DFT results

In the lab, MgFe2O4 (spinel, Fd-3m) shows a density of 4.52 g/cm³ (given as specific gravity). r²SCAN predicts that inverse spinel MgFe2O4 [P4_122, tetragonal] has a crystallographic density Dx of 4.57 g/cm3, an E_hull (compound itself excluded from the hull) of -25 meV atom⁻¹ and an energy of cohesion of 5.28 eV/atom.
r2SCAN with spin-orbit coupling predicts that P2 S6 Sn1 Tl2 [P-3m1, trigonal] has a relative weight of the Rashba component in the r2SCAN conduction-band-edge spin texture of 0.00 % and a valence-band-edge valley splitting calculated with r²SCAN of 0.000 meV.